{"formula": "shorted FeCAP made of (001)-oriented Pca21 Hf0.5Zr0.5O2 and (111)-oriented, carbon-terminated TaC electrodes", "case": "8 cation planes thick, ordered alloy, rock-salt TaC strained to fit the film, single domain, polarization counted from cubic fluorite", "xc": "TASK on r2SCAN+rVV10 geometries", "remark": "not checked against measurements; an electrode reconstructed; an interface reacted", "out-of-plane electric field E_z inside the film (negative if antiparallel to P) [MV/cm]": 1.2}
{"formula": "a shorted capacitor of polar (Pca21) Hf0.5Zr0.5O2 (001) between Ta-ended TaN(111) electrodes", "case": "6 cation planes thick, ordered alloy, rock-salt TaN strained to fit the film, abrupt single-domain model, polarization counted from cubic fluorite", "xc": "RPBE on r2SCAN+rVV10 geometries", "remark": "not checked against measurements; the film is so thin that its interfaces distort its middle; an electrode reconstructed", "out-of-plane electric field E_z inside the film (negative if antiparallel to P) [MV/cm]": 4.4}
{"formula": "RuAl(110)/wz-AlN(0001)/RuAl(110) stack in short circuit", "case": "8 cation planes thick, CsCl-type RuAl strained to fit the film, abrupt single-domain model", "xc": "RPBE on r2SCAN+rVV10 geometries", "remark": "not checked against measurements; the electrode is strained by up to 6.2%; an electrode reconstructed", "out-of-plane electric field E_z inside the film (negative if antiparallel to P) [MV/cm]": 1.8}
{"formula": "short-circuited Rh(111)/wurtzite Al0.67Sc0.33N(0001)/Rh(111) capacitor", "case": "8 cation planes thick, ordered alloy with zigzag chains of the rarer cation, fcc Rh strained to fit the film, abrupt single-domain model", "xc": "TASK on r2SCAN+rVV10 geometries", "remark": "not checked against measurements", "out-of-plane electric field E_z inside the film (negative if antiparallel to P) [MV/cm]": 0.4}
{"formula": "short-circuited Ta(111)/wurtzite Al0.67Sc0.33N(0001)/Ta(111) capacitor", "case": "8 cation planes thick, ordered alloy with zigzag chains of the rarer cation, bcc Ta strained to fit the film, single domain", "xc": "r2SCAN+rVV10", "remark": "not checked against measurements; the electrode is strained by up to 5.3%; an electrode reconstructed; an interface reacted", "out-of-plane electric field E_z inside the film (negative if antiparallel to P) [MV/cm]": -2.7}
{"formula": "NiSi2/GaN/NiSi2 stack in short circuit ((0001)-oriented wurtzite film, Si-terminated (111) electrodes)", "case": "8 cation planes thick, fluorite-type NiSi2 strained to fit the film, abrupt single-domain model", "xc": "PBEsol on r2SCAN+rVV10 geometries", "remark": "not checked against measurements; carriers spilled into the film in r2SCAN+rVV10, so barriers and fields reflect a pinned band edge, not the interface", "out-of-plane electric field E_z inside the film (negative if antiparallel to P) [MV/cm]": 5.4}
{"formula": "a shorted capacitor of wurtzite AlN (0001) between VN(001) electrodes", "case": "8 cation planes thick, rock-salt VN strained to fit the film, abrupt single-domain model", "xc": "RPBE on r2SCAN+rVV10 geometries", "remark": "not checked against measurements; the electrode is strained by up to 7.3%; an electrode reconstructed; sensitive to spin", "out-of-plane electric field E_z inside the film (negative if antiparallel to P) [MV/cm]": 0.6}
{"formula": "shorted Hf0.5Zr0.5O2-based FeCAP (Pca21 phase, (001) orientation) with CoSi2(001) electrodes terminated by silicon", "case": "10 cation planes thick, ordered alloy, fluorite-type CoSi2 strained to fit the film, abrupt single-domain model, polarization counted from cubic fluorite", "xc": "TASK on r2SCAN+rVV10 geometries", "remark": "not checked against measurements; the electrode is strained by up to 5.1%", "out-of-plane electric field E_z inside the film (negative if antiparallel to P) [MV/cm]": 0.0}